Computed values

Compound  Case  Theory  Remark  ¹⁷O quadrupolar coupling constant C_Q [MHz]  EFG tensor asymmetry
a-InGaZnO4 (cooling rate 3 K/ps)  O atom (bonded to 2 In and 1 Ga; 3.99 Å from the defect) at an O vacancy holding one H (charge -1; as H on metal; the missing O was bonded to 1 In, 1 Ga and 2 Zn; nearest metals Ga at 1.2 Å, Ga at 1.7 Å, Ga at 2.8 Å, Zn at 3.0 Å and In at 3.3 Å)  r²SCAN  such values missed their lab check; a learned potential made the glass; it may ionize in a larger cell; metals trap two of the electrons, and in HSE06 such forms are almost never as stable as charge +1  4.74  0.05